First-principles data

| Formula | Theory | Remark | E_max(proposed path) − ΣE(separately adsorbed reactants) [eV] |
|---|---|---|---|
| surface step Hf(NH)F₃* + H* → Hf(NH)F₂* + HF* on the Hf/N-terminated (100) face of HfN | RPBE//rev-vdW-DF2 | freeing the products takes more than this barrier; a much lower path may exist; no saddle, and the path may rise further; a reactant or product has no intact minimum | 2.82 |
| reaction TaH3Cp2* + H* → TaH2Cp2* + H2* on N-terminated ε-TaN(10-11) | rev-vdW-DF2 | this method missed its lab check; an adsorbate's ring lies on the surface, and has nearly left its metal; the barrier may be far too high, as the path may not begin at the reactant's lowest pose; no saddle, and the path may rise further; a reactant or product has no intact minimum | 2.93 |